r2SCAN+rVV10 predicts that the (100) facet of monoclinic magnesium amidoborane monoammoniate (Mg(NH₃)(H₅BN)₂) (P2₁/c) (terminated by a half-occupied layer of H over N) has a surface energy γ of 0.18 J/m2. r2SCAN meta-GGA predicts that the (120) facet of orthorhombic AgCu₂PS₄ (Pmn2₁) (terminated by CuS over Ag, S and 2 S) has a surface energy γ of 0.23 J/m2.